First-principles data

We ran DFT (PBEsol) on LaY2Zn6Al6 in Fmmm and found that its volume per atom is 18.3 Å^3/atom.

When wurtzite LiBr in P63mc (at 4.5 GPa) is calculated with DFT (LDA), the lowest zone-center optical phonon frequency (negative if imaginary) is 34.78 cm-1, the ε_∞ (isotropic average) is 3.158, the directionally averaged long-wavelength refractive index is 1.777 and the optical anisotropy Δn (n_e − n_o) is 0.018. In the lab, LiBr (Fm-3m) at ambient pressure shows an electronic permittivity of 3.161. In the lab, LiBr (rocksalt, Fm-3m) at ambient pressure shows a refractive index of 1.78 (single crystal).

When Cd6ZnTe7 in #160 is calculated with vdW-DF2, the theoretical minimum direct band gap is 0.386 eV.

When TlSnSbBr6 in P312 (-1.2% biaxial strain in the (0001) plane) is calculated with DFT (PBEsol), the total energy per atom referenced to zero strain is 0.738 meV/atom and the average in-plane normal stress (+ tensile, − compressive) is -0.256 GPa.

When copper monoxide (CuO) in #160 (biaxially strained by +2.4% in the (0001) plane) is calculated with PBEsol+DMFT, the long-time d-shell moment in the paramagnet (maximum over sites) is 0.940 μ_B and the instantaneous d-shell moment (maximum over sites) is 0.974 μ_B.

We ran hybrid DFT (HSE06) on FeNi7B4 in #35 and found that its electronic DOS in a window of about ±0.4 eV centered on the Fermi energy is 0.238 states/eV per atom, its spin polarization near E_F is -11.49 % and its maximum local spin moment is 3.031 μ_B.

When Au2CdSiS2Se2 in #5 is calculated with DFT (PBEsol) (remark: without LO-TO splitting), the highest optical phonon frequency at Γ is 457 cm-1.

When ScHfNO2 in I212121 (+1% biaxial strain in the (001) plane) is calculated with mBEEF, the conduction-band effective mass is 0.71 m₀.